{"formula": "Mn₃Ca₂O₈", "sg": "C2/m, monoclinic", "xc": "r²SCAN+U", "ΔHf [eV/atom]": -2.4}
{"formula": "B1 aluminium nitride", "xc": "DFT-r2SCAN", "calculated band gap Eg [eV]": 5.5, "measured": "AlN (phase not stated): band gap = 6.2 eV (extrapolated to 0 K, Varshni fit)"}
{"formula": "SnMnIr₂", "sg": "I4/mmm, tetragonal", "xc": "DFT-r2SCAN", "shear modulus [GPa]": 87, "modulus of elasticity in tension [GPa]": 231}
{"formula": "Ir₅Ta₂Si", "sg": "P4/mmm, tetragonal", "xc": "DFT-r2SCAN", "ρ_calc [g/cc]": 19.05, "energy above the convex hull of competing phases [meV atom⁻¹]": 196, "atomisation energy per atom [eV/atom]": 7.61, "N(EF) [per eV per atom]": 0.36}
{"formula": "IrSe2", "sg": "Pnma", "case": "no spin", "xc": "r²SCAN+rVV10", "ΔHf [eV/atom]": -0.4}
{"formula": "LiV3O8", "sg": "P21/m", "xc": "r²SCAN+rVV10", "net magnetic moment μ [μB per atom]": 0.0}
{"formula": "Zr₂ScO₃(21-30) slab", "sg": "P-62m, hexagonal", "xc": "DFT-r2SCAN", "surface energy [J/m^2]": 1.6}
{"formula": "Cr₂BiO₅", "sg": "P2₁/c, monoclinic", "xc": "DFT-HSE06", "calculated minimum direct band gap [eV]": 2.42}
{"formula": "AgAt (silver astatide)", "sg": "Fm-3m, cubic", "xc": "r²SCAN+rVV10", "shear modulus [GPa]": 13, "modulus of elasticity in tension [GPa]": 36}
{"formula": "SnNiTe₃", "sg": "Pnma, orthorhombic", "xc": "r²SCAN+rVV10", "mean atomic volume [Å³/atom]": 26}
{"formula": "Tl2MoSe4", "sg": "Pnma", "xc": "r²SCAN+rVV10", "ΔHf [eV/atom]": -0.4}
{"formula": "Ni2Se3", "sg": "P63/mmc", "xc": "r²SCAN+rVV10", "ρ_calc [g/cc]": 6.98, "atomisation energy per atom [eV/atom]": 3.89, "N(EF) [per eV per atom]": 0.63}
{"formula": "CrZrSi", "sg": "P-62m, hexagonal", "case": "spin polarisation off", "xc": "DFT-r2SCAN", "ΔHf [eV/atom]": -0.4}
{"formula": "VSrO₃F", "sg": "P2₁/c, monoclinic", "xc": "DFT-r2SCAN", "ΔHf [eV/atom]": -3.1}
{"formula": "MoNbBaKO₆", "sg": "Fddd, orthorhombic", "xc": "DFT-r2SCAN", "ρ_calc [g/cc]": 5.87, "energy above the convex hull of competing phases [meV atom⁻¹]": 0, "atomisation energy per atom [eV/atom]": 5.92, "N(EF) [per eV per atom]": 0.11}
{"formula": "RbKAgO(NO3)", "sg": "Pca21", "xc": "DFT-r2SCAN", "mean atomic volume [Å³/atom]": 18}
{"formula": "Ir₅Mn₇", "sg": "Pmmm, orthorhombic", "xc": "DFT-r2SCAN", "largest atom-resolved magnetic moment [μ_B]": 3.59, "saturation magnetization [T]": 0.26, "absolute spin polarisation at the Fermi level [%]": 18}
{"formula": "OsPb₂O₄", "sg": "P4₂/mbc, tetragonal", "xc": "DFT-HSE06", "calculated minimum direct band gap [eV]": 1.80}
{"formula": "NbCa₃O₆", "sg": "P2₁, monoclinic", "case": "start: HSE06", "xc": "G0W0@HSE06", "Eg (G0W0/HSE06) [eV]": 3.06, "smallest same-spin direct gap from G0W0 on top of HSE06 [eV]": 3.12, "splitting between majority- and minority-spin conduction band edges in HSE06-based G0W0 [eV]": 3.43, "VBM spin splitting (G0W0, HSE06 starting point) [eV]": 0.10}
{"formula": "ScGaHfO5", "sg": "Pm", "xc": "DFT-r2SCAN", "ΔHf [eV/atom]": -3.3}
{"formula": "BeFe₂CeB₅(0 1 0) slab", "sg": "Imm2, orthorhombic", "xc": "DFT-r2SCAN", "surface energy [J/m^2]": 2.5}
{"formula": "Ru₃Fe₂Ge", "sg": "R-3m, rhombohedral", "xc": "DFT-r2SCAN", "ΔHf [eV/atom]": 0.1}
{"formula": "AsF", "sg": "P21", "xc": "r²SCAN+rVV10", "ΔHf [eV/atom]": -1.5}
{"formula": "V₂MnO₄F₂", "sg": "P4₂/mnm, tetragonal", "xc": "r²SCAN+U", "ΔHf [eV/atom]": -2.6}